BeSiCS, sheet by GGA-PBE (remark: doubtful) → ionization potential 4.87 eV
MgAl2 (#141), Zn_Al center, +1.5% biaxial strain in the (001) plane, 1/16 doping by GGA-PBEsol → density of states within about 0.4 eV of the Fermi level 0.420 states/eV per atom
sinoite (Si2N2O) by HSE → computed band gap 6.58 eV
WRuIr2O8 (P2/m) by GGA-PBE → volume 11.1 Å³ per atom
Rb2B2SeS5 (#4) by r²SCAN → mean electron effective mass 1.59 electron masses
ScBN2(1 0 0) surface (#12), slab thickness = 10.1 Å by BLYP (remark: doubtful: it includes the strain energy of another functional's geometry) → surface energy 1.26 J/m²
CsCl-type LiHg (Pm-3m), (110) surface, 11.5 Å film by r²SCAN → density of states within about 0.2 eV of the Fermi level 0.373 states/eV per atom
InI (#63), sheet, N = 2 layers by LDA → electron affinity 3.39 eV
corundum-type In2O3(0001) surface, slab thickness = 7.4 Å by GGA-PBEsol (remark: doubtful: it includes the strain energy of another functional's geometry) → surface energy 1.02 J/m²
GeSiO4 (#14) by HSE06@PBE → computed band gap 4.55 eV
W4SeS7, neutral S vacancy (site 2 of 3) in a sheet, 36-atom cell by HSE06@PBE → computed widest gap near the Fermi level 1.943 eV, computed gap between filled and empty levels 1.943 eV
Nb2W2Mo (C2/m) by PET-MAD-S 1.6 (machine-learned potential) → lowest optical phonon at the zone centre (negative if imaginary) 119.6 cm⁻¹